Calculated properties

Task: estimate the CCSD(T)//ωB97X-D3(BJ) result for the gas-phase ion-pair formation e⁻ + TeCl(OiPr) → Te(OiPr)⁺ + Cl⁻ + e⁻ (remark: not checked against measurements).
Answer: thermodynamic energy threshold E_thr at 0 K 7.25 eV

Q: What does HSE06 give for the tungsten interstitial in YAG (yttrium aluminium garnet) (space group No. 230) (Δμi = 0 for all elements, relative to the elemental phases) (remark: a lower state may be missing; a hybrid suits this metal reservoir poorly; not checked against measurements)?
A: The defect formation energy E^f for a mid-gap Fermi level is 6.46 eV, the favoured charge state with the Fermi energy at the middle of the band gap is 4 e, the charge-state +5 formation energy (EF at the VB maximum) is -8.13 eV, the charge-state +4 formation energy (EF at the VB maximum) is -6.13 eV, the charge-state +3 formation energy (EF at the VB maximum) is -2.84 eV and the charge-state +2 formation energy (EF at the VB maximum) is 1.51 eV.

Q: What does B2GP-PLYP-D3(BJ)//ωB97X-D3(BJ) give for gaseous SeHPh (name: hydrido(phenyl)selenium) (remark: not checked against measurements)?
A: The vertical ionization energy is 8.16 eV and the adiabatic ionisation potential (AIP) is 8.11 eV.

Q: What does RPBE//r²SCAN+rVV10 give for the reaction SiH3(nBu) → SiH2(nBu)* + H* (SiH3(nBu) = butylsilane) on clean (100) surface of TiN (1.16 nm² periodic slab model) (remark: not checked against measurements)?
A: The ΔEr for forming the adsorbed products from the non-interacting reactants is 0.87 eV.

Task: estimate the DD-r²SCAN result for a carbon dopant on an oxygen site in monoclinic hafnium(IV) oxide (space group No. 14) (3-fold Hf-coordinated O site, mean distance 2.08 Å, total magnetic moment 1 μB for q = +3 and 0 μB for q = +2) (remark: it has rearranged away from the named sites; one charge is never the lowest (negative U); the spin is unsure).
Answer: offset ΔQ of the potential energy curve minima for charge states +3 and +2 2.37 amu^½ Å and maximum displacement of any atom between the q = +3 and q = +2 geometries 0.15 Å

Q: What does HSE06 give for oxygen on the nitrogen site paired with the hydrogen interstitial in sinoite (disilicon dinitride oxide) (charge -1, spin 1/2, about C1 symmetry, nucleus: Si with 1 O at 1.63 Å and 3 N at 1.73 Å, 4.99 Å from the atom with the most spin) (remark: this charge is never the stable one; the isotropic part lacks core polarization)?
A: The eigenvalue of A(²⁹Si) closest to zero is -23.2 MHz, the ²⁹Si principal hyperfine coupling constant (intermediate in magnitude) is -23.6 MHz and the largest-magnitude principal component of A(²⁹Si) is -27.4 MHz.

Task: estimate the HSE06 result for an iron dopant on a silicon site in 4H-carborundum (space group No. 186) (4H polytype, charge 0, spin 2, on the hexagonal site of Si, about Cs symmetry, nucleus: Si with 4 C at 1.87 to 1.89 Å, 3.1 Å from the atom with the most spin, mean of 4 alike) (remark: the isotropic part lacks core polarization).
Answer: ²⁹Si isotropic hyperfine coupling constant -8.29 MHz and ²⁹Si dipolar hyperfine coupling T (A∥ = a_iso + 2T) -0.82 MHz

Task: estimate the ωB97M-V//r²SCAN+rVV10 result for Co(CO)3(NO)-adsorbed α-cristobalite SiO2 (101) surface, 4.9 single silanol groups/nm² (adsorbed as the whole molecule, 0.61 per square nanometre) (remark: the same calculation in r2SCAN+rVV10 missed its lab check).
Answer: Ead (negative values indicate attraction to the surface) -0.51 eV

Q: What does scalar-relativistic LDA give for an isolated neutral Ne–Sb atom pair (ΔE = E_pair − ΣE_atom, lowest electronic state identified) (remark: not checked against measurements)?
A: The V(r = 1.1 Å) is 54.46 eV, the V(r = 1.2 Å) is 34.20 eV, the V(r = 1.3 Å) is 21.79 eV, the V(r = 1.4 Å) is 14.14 eV, the V(r = 1.5 Å) is 9.375 eV and the V(r = 1.6 Å) is 6.377 eV.

Task: estimate the r2SCAN result for Cu at the Σ5 (001) twist grain boundary in fcc Rh (segregation site: most open Rh, boundary area per solute atom = 0.72 nm²) (remark: this method missed its lab check).
Answer: dopant or impurity segregation energy, bulk Rh substitutional site as zero (negative if trapped) -0.18 eV

Q: What does r2SCAN give for a Zn atom (bonded to 3 O; to 4 O without the defect; 3.50 Å from the defect) at interstitial H (charge -1; as H on metal; nearest metals In at 1.8 Å, In at 2.0 Å, Ga at 3.2 Å, In at 3.3 Å and Zn at 3.5 Å) in amorphous mixed oxide of indium, gallium and zinc in the atomic proportions 10:1:1 (remark: such values missed their lab check; a learned potential made the glass; usually not the lowest form at this charge)?
A: The ⁶⁷Zn quadrupolar coupling constant C_Q is 43.3 MHz and the electric field gradient asymmetry parameter is 0.29.

Q: What does RPBE//rev-vdW-DF2 give for the MoI dissociation step (MoI(a) → Mo(a) + I(a)) on Mo(110) with an existing silicon adlayer of 14.3 atoms/nm² (periodic surface cell of 1.12 square nanometres) (remark: the surface itself rearranges; an adsorbed state may be short-lived; the layer rearranges into a higher form than its reference, and a lower one may exist; the top lies below the separated reactants or products)?
A: The forward barrier Ea,fwd, referenced to the adsorbed reactant is 0.02 eV.

Q: What does r2SCAN give for a Ga atom (neighbours O at 1.87, 1.88 and 1.90 Å; nearest metal Ga at 2.99 Å; 1.87 Å from the defect) with the most spin in its sphere at an O vacancy (charge +1; the missing O was bonded to 3 Ga; nearest metals Ga at 1.9 Å, Ga at 2.2 Å, Ga at 2.3 Å, Ga at 3.3 Å and Ga at 3.4 Å) in amorphous Ga2O3 (remark: a learned potential made the glass; this form is never the stable one in HSE06)?
A: The integrated s spin density within the atom's PAW sphere is 0.159 electrons, the p-electron spin moment of the atom within its PAW sphere is 0.125 electrons and the local d spin magnetization in the PAW sphere is 0.005 electrons.

Task: estimate the r²SCAN ΔSCF on HSE06 geometries result for a Ga atom (bonded to 3 N at 1.98 to 2.01 Å; 0.0 Å from the defect's centre; 0.6 Å into the GaN from the interface at the Ga face (0001) of GaN) at a Ga dangling bond (backed by three N) (charge 0; spin moment 1 μB; 0.6 Å into the GaN from the interface at the Ga face (0001) of GaN) in a stack of GaN capped with SiO2 on its polar surfaces (remark: atoms' shifts narrowly missed their lab check; one small model of the interface; the mean of any spin-split line).
Answer: Ga 2p CLS vs. the mean BE in the defect-free GaN interior -0.34 eV

Q: What does r²SCAN+rVV10 give for Pt6/Cu(100) (not reacted with the substrate) (remark: this method missed its lab check; a larger cell may hold a lower, longer shape; rests on an intact structure that is metastable against reacting with the surface)?
A: The energy of the heaped or upright form less the flat-lying form is 1.20 eV.

Q: What does LAK ΔSCF on r²SCAN geometries give for a Ga atom (neighbours O at 1.78, 1.84, 1.87 and 1.89 Å; nearest metal In at 2.81 Å) in a-InGaZnO4 model prepared by cooling at 270 K/ps (defect-free quenched configuration #1) (remark: not checked against measurements; a learned potential made the glass)?
A: The Ga 2p BE shift vs. mean Ga BE of the defect-free film is 0.16 eV.

Q: What does r2SCAN give for a boron dopant on a tin site in rutile tin(IV) oxide (space group No. 136)?
A: The nearest-neighbour B–O distance, charge state +3 is 1.42 Å, the magnitude of the B displacement from its lattice site for defect charge +3 is 0.92 Å, the nearest-neighbour B–O distance, charge state +2 is 1.47 Å, the magnitude of the B displacement from its lattice site for defect charge +2 is 0.80 Å, the nearest-neighbour B–O distance, charge state 0 is 1.40 Å and the magnitude of the B displacement from its lattice site for defect charge 0 is 1.15 Å.

Q: What does r²SCAN+rVV10 give for Si(111):Cl, one Cl on each top Si atom, after substituting F for 0.9 Cl per nm² (in-plane supercell area: 1.15 nm2) (remark: this method missed its lab check on level shifts)?
A: The vacuum level shift relative to the unmodified surface, referenced to the electrostatic potential deep in the slab is 0.07 eV.

Q: What does RPBE//rev-vdW-DF2 give for an adlayer of CO on W(110) (1.14 nm² cell) (remark: at best metastable in rev-vdW-DF2; a forced packing, past saturation)?
A: The E_ads per adsorbate at 18.4 nm⁻² (average, negative = bound) is -0.12 eV.

Task: estimate the r2SCAN result for interstitial Si in Ni2Si (space group Pnma) (remark: not checked against measurements; its lowest form is Si on Ni's site plus Ni interstitial).
Answer: effective defect formation energy in the stoichiometric compound at 300 °C 4.27 eV and binding energy (energy released on pairing) for Si on Ni's site and Ni interstitial 1.53 eV

Task: estimate the HSE06 + Boltzmann transport with a constant mean free path result for Ca3AuN (space group No. 221) (relaxed using the r2SCAN functional) (remark: the same calculation in r2SCAN missed its lab check; the mean Hall coefficient's sign depends on the scattering that is assumed).
Answer: ordinary low-field Hall coefficient RH at 295 K (negative for electrons) -1.09 ×10⁻¹⁰ m³/C

Task: estimate the CCSD(T)//ωB97X-D3(BJ) result for H⁻ production by DEA to gas-phase NiHBr with NiBr as the neutral fragment (remark: not checked against measurements).
Answer: thermodynamic energy threshold E_thr at 0 K 1.59 eV

Q: What does LAK on r²SCAN geometries give for Si:Bi (Fd-3m, [Bi] = 7.7×10²⁰ cm⁻³, 1.56% of Si sites) (periodic charge-neutral doping, pristine r2SCAN lattice constants, SOC not included) (remark: not checked against measurements)?
A: The spectral weight retained by the unfolded band at EF is 68 %, the projection of the band onto Bi atoms at the Fermi surface is 8.5 % and the projected weight of the undoped band on the atom to be replaced, at the Fermi surface is 1.6 %.

Task: estimate the ωB97X-D3(BJ) result for the reactant complex of the gas-phase abstraction NbF5 + H → NbF4 + HF (doublet).
Answer: entropy relative to the separated reactants at 298 K and 1 bar -51.8 J/(mol K), Hirshfeld charge of the first reactant fragment -0.03 e and integrated spin density on the atoms of reactant 1 0.04

Q: What does rev-vdW-DF2 give for SiF(ads) + H(ads) → HF(ads) + Si(ads) on Si-terminated CoSi2(111)?
A: The length of the breaking F-Si bond in the transition state is 1.98 Å, the F-H bond length in the transition state (forming bond) is 1.16 Å, the ν‡ (magnitude of the imaginary frequency, fixed slab) is 832 cm-1, the q_Bader(ads) at the TS is 0.18 e and the zero-point energy contribution to the forward activation barrier is -0.10 eV.

Task: estimate the ωB97M-V//ωB97X-D3(BJ) result for dissociative attachment (e + Sn(CF3) → CF3⁻ + Sn, gas phase) (remark: not checked against measurements; an atom's spin-orbit lowering may be too small).
Answer: thermodynamic energy threshold E_thr at 0 K 0.53 eV

Task: estimate the LAK on r²SCAN geometries result for an O atom (bonded to 2 In, 1 Ga and 1 Zn; 2.78 Å from the defect) at an O vacancy (charge 0; the missing O was bonded to 1 In, 1 Ga and 2 Zn; nearest metals Zn at 1.5 Å, Ga at 1.7 Å, In at 1.9 Å, Zn at 2.6 Å and Zn at 3.6 Å) in amorphous In-Ga-Zn oxide (In:Ga:Zn = 2:1:2) (remark: such values missed their lab check; a learned potential made the glass).
Answer: ¹⁷O quadrupolar coupling constant C_Q -3.54 MHz

Q: What does PBE0-D3(BJ)/SMD//B3LYP-D4 give for Si–Si bond cleavage in SiH(GeH3)(SiH3)-SiH3 (SiGe cluster model) by H2O in aqueous solution (microsolvated by 3 additional waters, in pure water, direct adduct-free channel) (remark: this method missed its lab check; the change with temperature is unreliable)?
A: The log10 of the per-bond transition state theory rate in s⁻¹ at 80 °C in pure H2O is -9.4 and the log10 of the per-bond transition state theory rate in s⁻¹ at 160 °C in pure H2O is -6.8.

Q: What does ωB97X-D3(BJ) give for TS(SiCl(CH3)3 + SiH4 → CH3Si(CH3)2SiH3 + HCl, gas-phase silylation) (via the spin-singlet route)?
A: The absolute frequency of the imaginary mode is 544 cm-1, the Si–H distance for the extra bond between the two reactants is 1.71 Å, the Si-H Mayer bond order (extra bond between the reactants) is 0.29, the Cl–Si distance for the extra bond between the two reactants is 3.34 Å, the Cl-Si Mayer bond order (extra bond between the reactants) is 0.12 and the Hirshfeld charge of the first reactant fragment is -0.17 e.

Task: estimate the optB88-vdW//r²SCAN+rVV10 result for the reaction tBuCOOH → O2CtBu* + H* (by O-H scission; tBuCOOH = pivalic acid) on amorphous Al2O3 with 7.2 OH per 100 Å² of surface (1.11 nm² periodic slab model) (remark: not checked against measurements; one patch of a glass that a learned potential made; the slab has a lower form).
Answer: ΔE, separated reactants → adsorbed products, annealed surface -1.67 eV

Task: estimate the r2SCAN result for slip along [0001] on the (11-20) plane of AuSn (space group No. 194) (d = 2.18 Å between the atomic planes on either side of the cut) (remark: not checked against measurements).
Answer: unstable stacking fault energy γ_usf with relaxation only normal to the slip plane 527 mJ/m², u_max/u_slip on the γ-line, with relaxation only perpendicular to the slip plane 0.46 and ideal shear strength (atoms relaxed only normal to the slip plane) 3.48 GPa

Task: estimate the DD-PBE0 on r²SCAN geometries result for an excess Ge atom in non-crystalline SiO2 (lowest-energy site per supercell, averaged over supercells) (remark: not checked against measurements; a learned potential made the glass).
Answer: (2+/+) thermodynamic transition level above the valence band edge 4.89 eV and (+/0) thermodynamic transition level above the valence band edge 5.73 eV